DFT results

## RbTlSe (R3m)
MACE-MPA-0 (machine-learned potential) results
average volume per atom: 39.3 Å3/atom

## potassium azide (R$\bar{3}$m)
HSE06+BSE results
E$_{B}$ of the lowest-lying direct exciton: 4.070 eV
E$_{X}$ (lowest bright state): 4.430 eV

## AlGa$_{2}$In$_{3}$Sb$_{6}$ (P$\bar{4}$m2)
DFT-HSE06 results
computed VBM–CBM gap: 0.63 eV

## Ga$_{4}$O$_{7}$Sr (C2/c), +1.5% strain along [010], no Poisson relaxation
DFT-r2SCAN results
average distance from each atom to its closest neighbor: 1.885 angstrom
shortest Ga–neighbor distance in the first coordination shell: 1.806 angstrom
distance from Ga to its farthest first-shell neighbor: 1.891 angstrom

## magnesium hexafluorotitanate (Fm$\bar{3}$m), keeping the MgHfF$_{6}$ lattice
DFT-HSE06 results
computed smallest valence-to-conduction band gap at the same k-point: 6.647 eV

## BeKP (P6$_{3}$/mmc)
DFT-r2SCAN results
electron effective mass: 0.44 mₑ

## Tl2ZrCl4Br2 (C2/m)
PET-OMAD-S (machine-learned potential) results
ΔH$_{f}$: -1.45 eV atom⁻¹

## Al2SnSe (I-42d)
DFT-PBEsol results
remark: without LO-TO splitting
top zone-centre optical mode: 336 cm⁻¹